β-Si3N4(0001) with 6.0 OH/nm² and 6.0 NH/nm², reaction [C4H12NSi]* + Ru(tmm)(CO)3 → [C4H12NSi]Ru(tmm)(CO)2* + CO (Ru(tmm)(CO)3 = tricarbonyl(trimethylenemethane)ruthenium) at a full inhibitor layer of bis(dimethylamino)dimethylsilane (bound by SiMe2(NMe2)2 + H* → SiC4H12N* + C2H7N; 2.0 per nm²), 1.50 nm² cell, gas at 10 Pa by transition-state theory on ωB97M-V//r²SCAN+rVV10 (remark: not checked against measurements; an unconfirmed saddle; the slab has a lower form; with estimated vibrations) → Arrhenius activation energy for reaction from the adsorbed state (250 °C) 1.78 eV, log10(k/s⁻¹) from the adsorbed state at 250 °C -4.3, log10 of the back-reaction rate constant in s⁻¹ at 250 °C 3.6, log10 of the probability of reaction per gas-surface collision at 250 °C -18.9